First-principles data

With PBEsol on r2SCAN+rVV10 geometries, we obtain for the Pt(001)/w-AlN(0001)/Pt(001) capacitor in short circuit (idealized single-domain stack with sharp interfaces, film of 8 cation planes, its in-plane lattice imposed on cubic close-packed Pt) (remark: the same calculation in r2SCAN+rVV10 missed its lab check; includes any change in the interface's bonding) a switching-induced shift of the electron injection barrier (P away from minus toward the electrode) of -0.14 eV. With DFT (PBEsol), we obtain for AlN (wurtzite), Er content 8.33% of cation sites (no applied stress, one quasirandom Al44Er4N48 supercell, single-domain homogeneous reversal by way of the h-BN-type structure) (remark: the same calculation in r2SCAN+rVV10 missed its lab check; real films switch at far lower fields) an intrinsic coercive field from max. dE/dP along the path, forward switching of 24.4 MV/cm and a homogeneous-switching coercive field from the path's steepest slope, backward of 24.4 MV/cm. With ωB97M-V//ωB97X-D3(BJ), we obtain for the gas-phase dissociation SiH3(iPr-amd)⁺ (rearranged) → SiH2(iPr-amd)⁺ + H (iPr-amd: N,N'-diisopropylacetamidinato) (remark: not checked against measurements) a reaction energy for dissociation at 0 K of 0.77 eV. Calculations on an O atom (bonded to 1 In, 1 Ga and 2 Zn; 3.20 Å from the defect) at interstitial H (charge +1; as a hydroxyl; nearest metals In at 2.5 Å, Zn at 2.7 Å, In at 2.8 Å, Ga at 2.9 Å and In at 3.1 Å) in a-InGaZnO (In:Ga:Zn = 2:1:2) with HSE06 on r2SCAN geometries (remark: such values missed their lab check; a learned potential made the glass) yield a C_Q(¹⁷O) of -2.21 MHz. Calculations on the gas-phase dissociative ionization e⁻ + PH2(vinyl) → PH2 + C2H3⁺ + 2 e⁻ with CCSD(T)//ωB97X-D3(BJ) (remark: not checked against measurements) yield a 0 K thermochemical threshold energy of 12.03 eV. With TASK, we obtain for H-decorated O vacancy near the interface of amorphous HfO2 on amorphous SiO2 (in the amorphous HfO2, 0.3 Å away from interface 1) (remark: one site in one model; a metastable level in HSE06; its depth differs with its charge; the same calculation in HSE06 missed its lab check) a (0/-1) charge transition level above the a-HfO2 VBM of 2.77 eV. With DD-r2SCAN, we obtain for vanadium (V, which isn't a vacancy) on C's site in C (Fd-3m) (in its lowest form at each charge) a V_rel (q = +1, EF = VBM) of 9.6 Å³, a relaxation volume for q = +1, EF at the CBM of 10.4 Å³, a dΔE_f/dε for (001) in-plane biaxial strain (positive in tension), q = +1, εF = 0 at the VBM of -501 meV/%, a minimum ∂E_form/∂ε over orientations, uniaxial tension along [110] with lateral relaxation, charge state +1, Fermi level at Ev of -345 meV/% and an upper limit over orientations of the formation energy vs. tensile strain slope, uniaxial stress along [110], charge +1, Fermi energy at the valence band edge of -151 meV/%. With r2SCAN-D4/SMD//B3LYP-D4, we obtain for the aqueous cleavage of the Si-Si bond of Si(OH)3-SiH3 (a cluster model of silicon) by water (3 further explicit waters, in pure water, an alternative to the lowest path found, associative path) (remark: this method missed its lab check) a Gibbs energy of activation at 25 °C taken as the largest increase from the reactants or any preceding minimum of 94.4 kJ mol⁻¹. With HSE06 ΔSCF on r2SCAN geometries, we obtain for an O atom (neighbours Ga at 1.90 Å (which has 4 O), In at 2.06 Å (4 O), In at 2.14 Å (6 O); 2.94 Å from the defect) at an O vacancy holding one H (charge +1; as H on metal; the missing O was bonded to 1 In, 1 Ga and 1 Zn; nearest metals Ga at 1.8 Å, In at 2.3 Å, Zn at 2.6 Å, Ga at 3.3 Å and Zn at 3.5 Å) in a-InGaZnO (In:Ga:Zn = 2:1:1) (remark: not checked against measurements; a learned potential made the glass; without the cell's charged background, about 0.2 eV higher per unit of positive charge) an EB(O 1s) − ⟨EB(O 1s, defect-free film)⟩ of 0.12 eV. With DFT (PBEsol), we obtain for interstitial iron in indium gallium zinc oxide (ZnInGaO4) (R3m) (ordered approximant, q = +3 defect with 5 unpaired e⁻) an on-site IFC of Fe (softest axis) of 10.3 eV/Å², a Fe self-force constant in the principal direction of intermediate stiffness of 13.3 eV/Å² and a largest eigenvalue of the on-site force-constant matrix of Fe of 14.4 eV/Å². With rev-vdW-DF2//r2SCAN+rVV10, we obtain for the reaction O-H* + Hf(NMe2)4 → O-Hf(NMe2)3* + HNMe2 (Hf(NMe2)4 = tetrakis(dimethylamido)hafnium) at a full inhibitor layer of hexamethyldisilazane (bound by SiMe3(NHSiMe3) + H* → SiC3H9* + SiC3H11N; 2.5 per nm²), less one molecule per cell, on amorphous HfO2 film surface with an areal OH density of 6.7/nm² (1.19 nm² of surface per supercell) (remark: not checked against measurements; one patch of a glass that a learned potential made; the separated products may be too high) a reaction energy to the fully separated products, referenced to the separated reactants of -1.14 eV. Calculations on gaseous WCl2(OH)⁺ (triplet, cation of: dichloro(hydroxo)tungsten) with ωB97M-V//ωB97X-D3(BJ) (remark: the singlet is spin-contaminated, so the true gap may differ much; a ground state's spin is unsure) yield an electronic energy of the singlet state with respect to the triplet state of 0.01 eV. With transition-state theory on optB88-vdW//r2SCAN+rVV10, we obtain for tetrakis(dimethylamido)hafnium adsorbed on a full inhibitor layer of hexanethiol (bound by HexSH → C6H13S* + ½ H2; 6.1 per nm²) on bare Cu(111) (1.48 nm² cell, gas at 10 Pa) (remark: not checked against measurements; with estimated vibrations) a lg θeq for molecular adsorption at 250 °C, with no reactions considered of -10.0. With LAK on r2SCAN geometries, we obtain for an O atom (bonded to 1 In and 2 Ga; 1.63 Å from the defect) at an O vacancy holding two H (charge +2; as one H on metal and a hydroxyl; the missing O was bonded to 2 In and 1 Ga; nearest metals Ga at 1.9 Å, In at 2.1 Å, In at 2.2 Å, Ga at 3.2 Å and Ga at 3.2 Å) in a-InGaZnO (In:Ga:Zn = 1:3:2) (remark: such values missed their lab check; a learned potential made the glass) a C_Q(¹⁷O) of 3.71 MHz. Calculations on CH3NHCH2 on Ni-terminated δ-Ni2Si(100), axes b < a < c with rev-vdW-DF2 yield a shortest C-Ni distance (adsorbate C, surface Ni) of 1.98 Å, a shortest N-Ni distance (adsorbate N, surface Ni) of 2.01 Å, a longest C-H bond length in the adsorbate of 1.11 Å, a longest C-N bond length in the adsorbate of 1.49 Å and an adsorbate N–H bond length of 1.03 Å. With r2SCAN+rVV10, we obtain for a polar o-phase (Pca21) ZrO2 (101) film with 8 layers of metal ions and vacuum on both sides (polar c axis, coverage of 2 H2O per 37 Å² on each face) (remark: not checked against measurements; it may have no barrier to the lower form; only metastable) a cation layer 1–2 spacing (numbering from the +P face) of 1.557 Å, a cation layer 2–3 spacing (numbering from the +P face) of 1.926 Å, a cation layer 3–4 spacing (numbering from the +P face) of 1.815 Å, a cation layer 4–5 spacing (numbering from the +P face) of 1.860 Å, a cation layer 5–6 spacing (numbering from the +P face) of 1.842 Å and a cation layer 6–7 spacing (numbering from the +P face) of 1.900 Å.